First-principles data

amorphous SiO2 with 4.1 OH/nm², H2 adsorbed on a full inhibitor layer of acetic acid (bound by AcOH + OH* → C2H3O2* + H2O; 3.4 per nm²), 10 Pa gas pressure, 1.45 nm² cell
functional: transition-state theory on ωB97M-V//r2SCAN+rVV10
remark: r2SCAN+rVV10 missed its lab check on layers' densities and losses; one patch of a glass that a learned potential made; the slab has a lower form
log10 θ_eq of the intact molecule at 250 °C, neglecting reactions: -7.4